Calculated properties

At the HSE06 hybrid DFT level, a Ca–Ca defect pair (Ca_Al–Ca_Al) in 2H-AlN (charge 0, spin 1, about C1 symmetry, nucleus: Ca with 4 N at 2.18 to 2.25 Å, part of the defect, 2.21 Å from the atom with the most spin) shows a quadrupole coupling eQVzz/h of ⁴³Ca of -3.30 MHz, a field-gradient asymmetry η of 0.62, a net spin on the atom (in its Voronoi cell) of 0.046 electrons, a net s spin on the atom (in its PAW sphere) of 0.005 electrons, a net p spin on the atom (in its PAW sphere) of 0.013 electrons and a net d spin on the atom (in its PAW sphere) of 0.030 electrons.